methylated amorphous SiO2 with 2.8 Si-CH3/nm² and 1.4 OH/nm² (model of SiOCH), Si2Cl6 adsorbed, surface cell area 1.45 nm², p = 10 Pa / transition-state theory on r2SCAN+rVV10 (remark: not checked against measurements; one patch of a glass that a learned potential made; the slab may have a lower form) / log10(equilibrium coverage) of the molecularly adsorbed species at 250 °C, as a fraction of sites and with reactions neglected: -8.6